First-principles data

- Ga1 P1 (F-43m, no. 216), Te substituting for P at the P-core Lomer edge dislocation, Burgers vector 1/2⟨110⟩, line along ⟨110⟩, glide plane (001), core structure: 5/7 ring, one defect per 15.4 Å of line: HSE06 on r2SCAN geometries (remark: the same calculation in r2SCAN missed its lab check in Si; may be much too strong, as the cell's other dislocations add to the shear; includes the potential of a charged line, which depends on the cell; the crystal between the cell's cores is strongly sheared) binding energy to the dislocation (positive if they attract, Fermi level 1.59 eV above the valence band) 0.68 eV